Simulation summary

gaseous IrF3Cl, name: chlorotrifluoroiridium | ωB97X-D3(BJ) | largest angle subtended at Ir by two F atoms 177 °